Simulation summary

crystal	symmetry	system	measured	theory	cohesion energy [eV atom⁻¹]
Cs2CO3	P2_1/c	-	-	r2SCAN	4.80
Cu2CoSnS4	I-42m	-	-	r2SCAN	3.92
CaC2	I4/mmm	on the r2SCAN structure	-	RPA	5.48
Cu3Au-type Au3Pd	-	-	-	r2SCAN	3.68
K2AgVS4	Fddd	-	-	r2SCAN	3.74
CuBaSeF	P4/nmm	-	-	r2SCAN	4.58
Ni2LuB2C	I4/mmm	-	-	r2SCAN	6.16
EuKSiS4	P2_1	-	-	r2SCAN	4.27
beta-Ag2Te	P2_1/c	-	cohesive energy = 2.82 eV per atom (heats of formation)	r2SCAN+rVV10	3.03
SnCu2S3	Cc	-	-	r2SCAN	3.74
BeAlSiO4(OH)	P21/c	-	-	r2SCAN	5.97
Mg3Al2Si3O12	Ia-3d	-	-	r2SCAN	6.13
PbB4O7	Pmn2_1	-	-	r2SCAN+rVV10	6.50
B2 PtSc	Pm-3m	on the r2SCAN structure	-	RPA	6.02
α-SnS	-	-	cohesive energy = 682 kJ/mol (heats of formation)	r2SCAN+rVV10	3.79
vacancy-ordered double perovskite SnCs2Br6	Fm-3m	-	-	r2SCAN+rVV10	3.01
Rh2S3	Pbcn	-	cohesive energy = 4.61 eV per atom	r2SCAN	4.56
SnVRh2	I4/mmm	-	-	r2SCAN	5.19
C14 TiCr2	P63/mmc	-	-	r2SCAN+rVV10	4.04
orthorhombic ZnSb	-	-	-	r2SCAN	2.07
CuAl2O4	Fd-3m	-	-	r2SCAN	5.72
FeSiO3	Pbca	-	-	r2SCAN	5.89
Ni3Ta	P2_1/m	on the r2SCAN structure	-	RPA	5.53
Ta2Ba3Se9	P2_1/c	-	-	r2SCAN	4.70
blue vitriol (CuSO4·5H2O)	-	-	-	r2SCAN	3.77
Zn2P2S6	C2/m	-	-	r2SCAN+rVV10	3.42
AlB2-type MnB2	-	-	-	r2SCAN	5.52
melilite-type ZnCa2Si2O7	-	-	-	r2SCAN+rVV10	6.01
Cr23C6	Fm-3m	-	cohesive energy = 5.02 eV per atom (cubic, atomization energy from thermochemical data at 298 K)	r2SCAN	4.25
Ba2B10O17	P-1	-	-	r2SCAN	6.67
rock-salt TiC	Fm-3m	-	cohesive energy = 7.3 eV per atom (rock salt)	r2SCAN	7.12
TiAg2Cs2S4	P4_2/mcm	-	-	r2SCAN	3.82